{"compound": "Zr4Al3", "space_group": "P6/mmm, No. 191", "system": "0.2 at.% excess Al", "method": "r2SCAN + dilute-defect thermodynamics", "remark": "this method missed its lab check on diffusion in compounds; a lower path may exist", "effective Ea of diffusion by the Zr vacancy mechanism at 300 °C, basal plane, sum of formation and migration energies [eV]": 4.59, "effective activation energy of diffusion perpendicular to the c axis at 300 °C, Al interstitial mechanism, formation and migration included [eV]": 3.66, "effective activation energy of diffusion perpendicular to the c axis at 300 °C, Zr interstitial mechanism, formation and migration included [eV]": 6.03}
{"compound": "Zr2Si", "space_group": "I4/mcm, No. 140", "system": "0.2 at.% excess Si", "method": "PBEsol + dilute-defect thermodynamics", "remark": "the same calculation in r2SCAN missed its lab check on diffusion in compounds", "effective Ea of diffusion by the Zr vacancy mechanism at 300 °C, basal plane, sum of formation and migration energies [eV]": 4.71}